Calculated properties

Crystal; Symmetry; Case; Functional; Remark; Result
InGaZnO₄ with an amorphous structure; -; "O atom (bonded to 2 In and 2 Ga; to 2 Ga and 1 Zn without the defect; 1.70 Å from the defect) at an O vacancy holding one H (charge -1; as H on metal; the missing O was bonded to 2 Ga and 1 Zn; nearest metals In at 2.0 Å, In at 2.1 Å, In at 2.4 Å, Ga at 2.8 Å and Ga at 3.5 Å)"; r2SCAN; "such values missed their lab check; a learned potential made the glass; it may ionize in a larger cell; metals trap two of the electrons, and in HSE06 such forms are almost never as stable as charge +1"; "¹⁷O NMR quadrupolar coupling parameter C_Q 2.00 MHz; quadrupole asymmetry parameter η 0.71"
oxygen vacancy near the Al₂O₃/GaN(0001) interface; -; amorphous Al₂O₃ side of interface 1, 1.1 Å in, GaN Ga face (0001), bonded to 2 Al + 1 Ga; HISS; "one site in one model; includes a wider rearrangement of the stack; a lower structure may be missing; the same calculation in HSE06 missed its lab check"; Et − Ev (+2/0), GaN 3.02 eV
Si; -; substitutional niobium, charge -1, spin 1, about Td symmetry, nucleus: Nb with 4 Si at 2.50 Å, part of the defect and with the most spin; HSE06; "transition-metal guests' couplings missed their lab check; much of the isotropic part may be the PAW potential's error; the PAW potential put a test molecule's isotropic part far off; the orbital term is left out, and may be large"; isotropic part of the ⁹³Nb hyperfine tensor -32.6 MHz
bcc Mo(110) / 44.3 O atoms per nm² / bcc W(110) junction; -; listed bottom to top, strain ≤ 0.3%, close-packed rows parallel; PBEsol; "the same calculation in r2SCAN missed its lab check; an idealized interface; the parted faces rebuild; a lower structure may exist"; lowest work of separation over all cuts 0.49 J/m^2
Hf₀.₅Zr₀.₅O₂ with the monoclinic P21/c structure, Ba acceptors on 3.12% of the cation sublattice, O-site vacancies (1.56%) providing charge compensation; -; in-plane lattice fixed to the polar phase's (001) plane at -1% biaxial strain, most stable orientation of this phase, one Zr₁₆Hf₁₅BaO₆₃ special quasirandom structure; r2SCAN+rVV10; -; "Born effective charge Z* of Ba (average) 2.89 e; Born effective charge Z* of Hf (average) 5.18 e; Born effective charge Z* of Zr (average) 5.24 e; Born effective charge Z* of O (average) -2.61 e"
unsupported 8-cation-layer (011) slab cleaved from ferroelectric o-HfO₂ (Pca21); -; top and bottom surfaces each with 5 adsorbed H₂O per 37 Å² cell, polar direction c; r2SCAN+rVV10; "not checked against measurements; some molecules are loosely bound and turn easily; sensitive to the arrangement of H; the k-mesh can miss a band edge"; "ionization potential E_vac − E_VBM at the positively polarized surface 4.12 eV; ionization potential of the negatively polarized surface 6.61 eV; electron affinity (positive polarization face) 0.85 eV; χ (P⁻ surface) 3.35 eV; computed VBM–CBM gap (counting any surface states) 3.26 eV"
AlN (wurtzite), Y content 8.33% of cation sites; -; (0001) growth plane, -1% biaxial strain, disorder represented by a single quasi-random Al₄₄Y₄N₄₈ supercell; LDA; not checked against measurements; "a lattice parameter 3.118 Å; cell parameter c 5.022 Å"
c-In₂O₃; -; magnesium replacing indium adjacent to an indium vacancy, charge -1, spin 1/2, on the In site with 6 O at a mean 2.18 Å and the In site with 6 O at a mean 2.19 Å, about C1 symmetry, nucleus: In with 6 O at 2.11 to 2.47 Å, 2.47 Å from the atom with the most spin; DD-PBE0 on HSE06 geometries; -; "indium-115 quadrupole coupling constant eQV_zz/h 289 MHz; atomic spin population (Voronoi partitioning) -0.002 electrons"
Al at the Σ5 symmetric tilt GB in bcc Mo with boundary plane (210) and tilt axis [001]; -; solute in place of Mo, solute density per area 1.13 nm⁻²; PBEsol + Landauer transport; "the same calculation in r2SCAN missed its lab check on pure metals' clean boundaries; may not be converged"; "segregation-induced change in GB specific resistance 0.007 fΩ m²; RA product 0.914 fΩ m²; mean electron reflectance 53.4 %; Landauer conductance per unit area 0.5838 ×10¹⁵ S/m²"
In-Ga-Zn oxide (amorphous, 1:1:4 metal atomic ratio); -; "In atom (bonded to 6 O; 3.59 Å from the defect) at an O vacancy holding one H (charge -1; as H on metal; the missing O was bonded to 1 Ga and 2 Zn; nearest metals Zn at 1.6 Å, Zn at 1.7 Å, Zn at 2.1 Å, Zn at 2.2 Å and Zn at 3.3 Å)"; HSE06 on r2SCAN geometries; "such values missed their lab check, which had only other elements; a learned potential made the glass; it may ionize in a larger cell; metals trap two of the electrons, and in HSE06 such forms are almost never as stable as charge +1; includes a lasting rearrangement of the glass"; indium-115 quadrupolar coupling C_Q 220 MHz
the seventh transition state in the aqueous cleavage of the Si-N bond of Si(NHSiH3)F2-NHSiH3 (a cluster model of silicon nitride) by water (helped by H3PO4); -; "3 further explicit waters, etchant at 1 mol/L, associative path; at this point: H transfer"; B3LYP-D4/C-PCM; -; "Si(central)–N(leaving) bond length 1.858 Å; imaginary frequency magnitude 1017 cm-1"
perovskite SrTiO₃/LaScO₃ (111) superlattice; -; alternating layers 3 and 1 cation planes thick, mechanically free; r2SCAN+rVV10; not checked against measurements; relative energy ΔE referenced to 0.75 perovskite SrTiO₃ and 0.25 perovskite LaScO₃ 23.5 meV per formula unit
Ta-doped β-Ga₂O₃ (C2/m, 4.17% of Ga sites substituted, 1.6×10²¹ cm⁻³); -; ordered neutral dopants, site CN = 6 (O neighbors), undoped-host lattice (r2SCAN), w/o SOC; HSE06 on r2SCAN geometries; not checked against measurements; "doping-induced valence band edge shift (aligned at the host cores) -0.076 eV; spectral weight retained by the valence band edge 94 %; atom-projected weight of Ta at the valence band edge EV 0.0 %; VBM exchange splitting ΔEex (minority − majority) 0.000 eV; CBM shift upon doping, with host-core alignment -0.099 eV; spectral weight retained by the conduction band edge 90 %"
α-quartz SiO₂; -; lead replacing silicon, most favourable atomic arrangement for each defect charge; r2SCAN; "a doubtful state; not checked against measurements"; "min eig(Pij), elastic dipole tensor, q = -2, EF − E_VBM = 0 (positive for expansion) 0.4 eV; intermediate principal value of the elastic dipole tensor (positive = expansive) for charge state -2, Fermi level at the VBM 5.8 eV; highest principal component of the elastic dipole tensor, P_max (charge state -2, Fermi level at the valence band maximum, positive for expansion of the host) 13.0 eV"
the product complex of the gas-phase reaction Al(CH3CH(CH3)O)(CH3)2 + Si(OCH3)(OSiH3)3 → Al(CH3O)(CH3)2 + Si(OSiH3)3(OCH(CH3)2); -; "singlet; second reactant: a molecular model of a methoxy group; surface modeled: silica"; ωB97X-D3(BJ); -; "S − ΣS(free reactants) at 298 K, 1 bar -259.4 J/(mol K); Σq_Hirshfeld (atoms of reactant 1) 0.10 e"
cleavage of the Zr(OH)–OH bond in gas-phase Zr(OH)₂; -; -; PBE0-D3(BJ)//ωB97X-D3(BJ); "not checked against measurements; a ground state's spin is unsure"; dissociation energy at 0 K 5.50 eV
the aqueous cleavage of the Si-O bond of SiF3-OSi(OSiH3)3 (a cluster model of SiO2) by H3PO4; -; 3 further explicit waters, etchant at 1 mol/L, associative path; ωB97M-V/SMD//B3LYP-D4; this method missed its lab check; "relative electronic energy of the pre-reactive complex (separated reactants set to zero) -54.5 kJ mol⁻¹; electronic energy of TS1 (Si–O bond formation) relative to the isolated reactants -53.8 kJ mol⁻¹; first-intermediate (adduct) electronic energy relative to the free reactants -73.3 kJ mol⁻¹; TS2 electronic energy (H transfer, vs. free reactants) -35.2 kJ mol⁻¹; ΔE_elec of INT2 (adduct) vs. separated reactants -37.6 kJ mol⁻¹; ΔE(TS3, Si–O cleavage) relative to isolated reactants -27.3 kJ mol⁻¹"
aqueous cleavage of the Sn-O bond of Sn(OH)3-OZn(OH)(H2O)2 (a cluster model of an oxide of In, Ga, Zn or Sn, such as IGZO or ITO) by HCl; -; pathway via initial coordination of the entering group to the metal, an alternative to the lowest one located, 3 additional explicit waters, preassembled etchant at 1 mol/L; ωB97M-V/SMD//B3LYP-D4; "this method missed its lab check; the metal has fewer neighbors than in many solids, so may react far more easily than its film; the metal may hold too few waters; ωB97M-V's barriers on metals are below measured ones; forms with a further bridge, which can be much lower, were left out"; effective activation Gibbs energy at 25 °C (maximum rise above the lowest preceding minimum, reactants included) 63.8 kJ mol⁻¹
polar orthorhombic (Pca21) ZrO2 with Gd on 12.5% of the cation sites and compensating vacancies on 3.12% of the O sites; -; stress-free, one quasi-random Zr28Gd4O62 cell; LDA; "not checked against measurements; a more distorted form of the stress-free polar phase is lower"; direction-averaged optical permittivity 5.30
Ta₂N; P3̄1m; titanium diffusing by the vacancy mechanism, occupying the Ta lattice site, associated with a missing Ta atom; RPBE on r2SCAN geometries; not checked against measurements; solute–vacancy binding energy (positive = attractive) -0.01 eV
Ge-doped wurtzite AlN with Ge on 18.8% of cation sites and charge-compensating vacancies on 6.25% of cation sites; -; no applied stress, one SQS realization with cell contents Al₃₆Ge₉N₄₈, uniformly poled (one domain); r2SCAN; not checked against measurements; "stiffness coefficient C11 356 GPa; stiffness coefficient C12 119 GPa; stiffness coefficient C13 93 GPa; stiffness coefficient C33 340 GPa; stiffness coefficient C44 107 GPa"
HNEtMe adsorbed on Ru(0001), with a full layer of H in fcc hollows; -; adsorbed as the whole molecule, 0.99 per square nanometre; r2SCAN+rVV10; -; "q_ads (Bader, net) 0.14 e; ΔWF on adsorption -1.04 eV"
In + W system (two neutral atoms in free space); -; lowest-energy electronic solution found, vs. two non-interacting atoms; scalar-relativistic MP2; not checked against measurements; "interaction potential at an internuclear distance of 0.45 Å 5555.2 eV; interaction potential at an internuclear distance of 0.9 Å 433.7 eV; interaction potential at an internuclear distance of 1 Å 271.4 eV"
wurtzite AlN with Sc on 25% of the cation sites, with the dopants confined to every second basal plane; -; stress-free, Al36Sc12N48 cell; PBEsol; the same calculation in r2SCAN+rVV10 missed its lab check; kt^2 13.2 %